Crystal & System & Functional & Result \\
\hline
gaseous Al(SiH3)Cl & name: chloro(silyl)aluminium & ωB97X-D3(BJ) & interatomic distance d(Al-Si) 2.468 angstrom; interatomic distance d(Al-Cl) 2.117 angstrom; ∠Cl–Al–Si 113 deg \\
gas-phase silylation reaction Al(CH₃)₂Cl + SiH₄ → Al(SiH₃)(CH₃)Cl + CH₄ & - & ωB97X-D3(BJ) & r(Al–Si) for the bond formed in the first product 2.43 angstrom; MBO(Al–Si) for the new bond in the first product 0.93; Hirshfeld atomic charge of aluminum in product 1 0.48 e; H–C internuclear separation for the new bond in the second-listed product 1.10 angstrom; Mayer bond order of the new H-C bond in the second product 1.00 \\